Computed values

tetragonal W₃TaN in P4/nmm, No. 129 by r2SCAN meta-GGA -> V/N 13.8 Å³ per atom
MgRh3 in Imm2 by r2SCAN with spin-orbit coupling -> r2SCAN mean spin splitting at EF 36 meV